Compound; Space group; Case; Theory; Result
BaCu3O4; No. 65; +1% biaxial strain in the (010) plane; r2SCAN meta-GGA; "longest Ba–neighbour distance in the first coordination sphere 2.828 Å; ε⊥ (normal to the (010) plane) -0.491 %"
BaMg2O3; Immm; -0.8% biaxial strain in the (100) plane; r2SCAN meta-GGA; "longest Ba–neighbour distance in the first coordination sphere 2.920 Å; ε⊥ (normal to the (100) plane) 0.849 %"
BaCF; No. 12; -1.2% biaxial strain in the (001) plane; r2SCAN meta-GGA; "longest Ba–neighbour distance in the first coordination sphere 2.953 Å; ε⊥ (normal to the (001) plane) 1.288 %"
Ba2Te2SeS; P1; +2.4% biaxial strain in the (001) plane; HSE06 hybrid DFT; "longest Ba–neighbour distance in the first coordination sphere 3.652 Å; ε⊥ (normal to the (001) plane) -2.338 %"
Ba2Bi3; No. 71; -1% biaxial strain in the (001) plane; r2SCAN meta-GGA; "longest Ba–neighbour distance in the first coordination sphere 3.705 Å; ε⊥ (normal to the (001) plane) 0.462 %"
BaSiP2O8; No. 12; at 1.5 GPa; r2SCAN meta-GGA; "longest Ba–neighbour distance in the first coordination sphere 2.955 Å; (V − V0)/V0 -1.844 %"
Ba2Ag5LaSe5S; No. 8; -1% biaxial strain in the (010) plane; r2SCAN meta-GGA; "longest Ba–neighbour distance in the first coordination sphere 3.363 Å; ε⊥ (normal to the (010) plane) 0.813 %"
Ba2SnPbO6; No. 12; -1% uniaxial strain along [100]; HSE06 hybrid DFT; "longest Ba–neighbour distance in the first coordination sphere 3.225 Å; average lateral strain 0.266 %"